| Compound | Space group | Functional | Result |
|---|---|---|---|
| Zr4V3Mn5 | Amm2, #38 | r²SCAN | states at the Fermi level per eV per atom of its element (Zr 4d) 0.53; states at the Fermi level per eV per atom of its element (V 3d) 0.54; states at the Fermi level per eV per atom of its element (Mn 3d) 0.60 |
| Hf2CuN | Cmcm, #63 | r²SCAN | states at the Fermi level per eV per atom of its element (Hf 5d) 0.50; states at the Fermi level per eV per atom of its element (Cu 3d) 0.070; states at the Fermi level per eV per atom of its element (N 2p) 0.071 |
| BaPd4Al8 | I4/mmm, #139 | r²SCAN | states at the Fermi level per eV per atom of its element (Ba 5d) 0.41; states at the Fermi level per eV per atom of its element (Pd 4d) 0.17; states at the Fermi level per eV per atom of its element (Al 3p) 0.21 |
| RhPdPt2 | P4/mmm, #123 | r²SCAN | states at the Fermi level per eV per atom of its element (Rh 4d) 1.79; states at the Fermi level per eV per atom of its element (Pd 4d) 0.99; states at the Fermi level per eV per atom of its element (Pt 5d) 1.19 |